First-principles data

## Hf0.5Zr0.5O2:Ge (6.25 cat%) in the monoclinic P21/c phase, film constrained in plane to the (001) net of the polar phase, biaxially strained by +1%, own lowest-energy orientation, alloy modeled by one Hf15Zr15Ge2O64 SQS
r²SCAN+rVV10 results
effective coordination number (ECN) of Ge: 5.6
d_mean(Ge), bond length: 1.920 angstrom
effective coordination number (ECN) of Hf: 6.6
d_mean(Hf), bond length: 2.116 angstrom
effective coordination number (ECN) of Zr: 6.5
d_mean(Zr), bond length: 2.124 angstrom

## gas-phase reaction Mo(EtCp)(CO)2(NO) → Mo(EtCp)(CO)(NO) + CO
a collision-limit estimate on PBE0-D3(BJ) results
remark: not checked against measurements
maximum possible log10 k∞ at 200 °C, k∞ in s⁻¹: -7.1
maximum possible log10 k∞ at 300 °C, k∞ in s⁻¹: -2.7
maximum possible log10 k∞ at 400 °C, k∞ in s⁻¹: 0.3

## C in Fd-3m, uniaxial tension along [100] superimposed on a constant hydrostatic tensile stress of 2 GPa, other stress components relaxed, stress and strain relative to the hydrostatic state
r2SCAN meta-GGA results
lateral strain in the [010] direction at 15% elongation: -0.3 %
lateral strain in the [010] direction at 17.5% elongation: 0.0 %
lateral strain in the [010] direction at 20% elongation: 0.2 %
lateral strain in the [010] direction at 22.5% elongation: 0.5 %
lateral strain in the [010] direction at 25% elongation: 0.8 %
lateral strain in the [010] direction at 27.5% elongation: 1.2 %

## reaction Sc(CH3CH(CH2)CH3)Br2* → Sc(CH3C(CH2)CH3)Br2* + H* on Al/Sc-terminated Al3Sc(111)
harmonic transition-state theory on rev-vdW-DF2 results
remark: this method missed its lab check on barriers; the barrier may be too low, as DFT didn't follow the whole path
log10(kf/s⁻¹) at 200 °C: 8.2
log10(kf/s⁻¹) at 300 °C: 9.1
log10(kf/s⁻¹) at 400 °C: 9.7
log₁₀(k_−1/s⁻¹), reverse step, per site with θ = 1 for each reacting adsorbate, T = 300 °C: 7.0

## fcc Cu(111)/F (7.5 atoms/nm²)/fcc Cu(111) interface, listed from the bottom up, close-packed rows parallel, the two leads twinned
r2SCAN meta-GGA results
remark: an idealized interface
mean Bader partial charge of F in the interlayer: -0.72 e
shortest F–Cu interatomic distance: 1.91 angstrom

## 4H-SiC in P63mc, interstitial C next to interstitial O, 4H polytype, charge +2, on the C site with 4 Si at 1.88 to 1.90 Å
r2SCAN meta-GGA results
remark: such values missed their lab check; the frozen core may make Si's shifts 10 to 20% too large
initial-state Si 2p core-level binding energy shift relative to the pristine crystal for an atom 1.4 Å from the defect center: 1.15 eV
initial-state chemical shift of the Si 2p binding energy with respect to the defect-free host, averaged over 2 atoms located 2.5 Å from the center of the defect: 0.95 eV
initial-state Si 2p core-level binding energy shift relative to the pristine crystal for an atom 2.8 Å from the defect center: 1.28 eV
initial-state chemical shift of the Si 2p binding energy with respect to the defect-free host, averaged over 2 atoms located 3.3 Å from the center of the defect: 0.86 eV

## the gas-phase dissociative ionization e⁻ + CH3CHF → C2H3F + H⁺ + 2 e⁻, parent molecule: 1-fluoroethyl radical
B2GP-PLYP-D3(BJ)//ωB97X-D3(BJ) results
remark: not checked against measurements
thermodynamic threshold energy at 0 K: 15.11 eV

## aqueous conversion of [Hg(C3H4N2)(H2O)5]²⁺ (distorted octahedral, singlet, ligand bound by 1 ring N, protonated at ring N) to [Hg(C3H4N2)(H2O)]²⁺ (linear, singlet, ligand bound by 1 ring N, protonated at ring N), balanced by liquid water; ligand, in any protonation state: imidazole
r²SCAN-D4/SMD//B3LYP-D4 with no outer waters results
remark: not checked against measurements
ΔG°(25 °C): 18.0 kJ/mol

## initially clean wurtzite-structure ZnO(10-10) after S-for-O substitution at 1.5 nm⁻², reaction O(surface) + H2S(g) → S(surface) + H2O(g), periodic surface cell, 1.34 nm² in area
r²SCAN+rVV10 results
remark: not checked against measurements
mean reaction energy between zero coverage and this coverage: -1.22 eV
coverage-averaged reaction energy, 0.7 nm⁻² → this coverage: -1.22 eV

## electron-attachment-induced cleavage of vapor-phase Si2HCl5 into neutral Si(SiCl3)Cl2 and the atomic hydrogen anion, parent molecule: pentachlorodisilane
r²SCAN-D4//ωB97X-D3(BJ) results
remark: not checked against measurements
thermodynamic threshold energy at 0 K: 2.85 eV

## gas-phase reaction SnH3(tBu) → SnH2 + isobutane
transition-state theory on ωB97M-V//PBE0-D3(BJ) results
remark: not checked against measurements; unsure, as CCSD(T) disagrees
log10(k∞/s⁻¹) at 200 °C: -11.8
log10(k∞/s⁻¹) at 300 °C: -7.3
log10(k∞/s⁻¹) at 400 °C: -4.2

## amorphous InGaZnO_x (In/Ga/Zn molar ratio 1/1/2), O atom (neighbours Ga at 1.85 Å (which has 3 O), Ga at 1.86 Å (4 O), Zn at 1.97 Å (4 O); 3.17 Å from the defect) at an O vacancy (charge +1; the missing O was bonded to 1 Ga and 2 Zn; nearest metals Ga at 1.9 Å, Zn at 2.1 Å, Zn at 2.5 Å, Zn at 3.2 Å and Ga at 3.3 Å)
LAK on r²SCAN geometries results
remark: not checked against measurements; a learned potential made the glass; this form is never the stable one in HSE06
¹⁷O isotropic hyperfine coupling constant: -47.9 MHz
¹⁷O hyperfine coupling Axx (smallest-magnitude principal value): -37.0 MHz
¹⁷O hyperfine tensor eigenvalue of second-largest magnitude: -37.4 MHz
principal ¹⁷O HFCC (largest in magnitude): -69.4 MHz

## asymmetric 27.8° grain boundary (2 -8 7)/(-10 4 1) (Σ13) in bcc Mo
r2SCAN meta-GGA results
largest interstitial site radius, center to nearest nucleus: 2.12 angstrom

## the reaction 1/2 [RhCl3]2(g) + 3/2 HCHO(g) → Rh(s) + 3/2 CO(g) + 3 HCl(g)
rev-vdW-DF2 results
remark: this method missed its lab check, putting depositions too far uphill
electronic energy of reaction: -1.08 eV
ΔrG at 200 °C, pi = 1 bar for every gas: -2.84 eV
ΔrG at 300 °C, pi = 1 bar for every gas: -3.15 eV
ΔrG at 400 °C, pi = 1 bar for every gas: -3.46 eV

## cubic BN, Fe_B, charge-state-specific ground-state geometry
HSE06 hybrid DFT results
remark: not checked against measurements
relaxation volume ΔV_rel of the 0 charge state: 10.2 Å³
dE_f/dε for biaxial strain in the (001) plane, tension positive, q = 0: -401 meV/%
strain coefficient of the formation energy for uniaxial stress along [110], tension positive, charge state q = 0: -202 meV/%

## hydroxylated hexagonal La2O3(0001) (10.0 OH/nm²), C atom (in C2H5S; bonded to 2 H, C and S) of reacted EtSH (split into C2H5S (on La) and H (on O)), at a coverage of 0.83/nm²
r²SCAN on r²SCAN+rVV10 geometries results
remark: one of several forms of this termination; the surface is metastable, as it has a lower form; other products may be lower
Q_Bader of C (ground state): -0.03 e